Computed values

ZrMoGe2Si2 in C2/m by PBEsol -> average Mo-site bond length (12 nearest neighbors) 2.798 Å